{"formula": "O vacancy near the o-Hf0.5Zr0.5O2(100)/a-SiO2 interface", "case": "0.3 Å into the orthorhombic Hf0.5Zr0.5O2 from interface 2, at a site bonded to 1 Hf + 1 Si + 1 Zr", "xc": "HSE06 hybrid DFT", "remark": "one site in one model; a metastable level; the defect moves or rebonds away from this site; this method missed its lab check; includes rebonding", "vertical level above valence band of orthorhombic Hf0.5Zr0.5O2 (charge +1 to +2) [eV]": 2.81, "relaxation energy after the vertical transition (charge +1 to +2) [eV]": 1.62, "mass-weighted displacement ΔQ between the charge states (+2/+1) [amu^½ Å]": 7.4}